{"compound": "LaGa6Zn", "space_group": "P4/mmm", "method": "PBEsol", "K0 [GPa]": 74}
{"compound": "CeOBr", "space_group": "P4/nmm", "method": "PBEsol", "V/N [A^3/atom]": 20.2}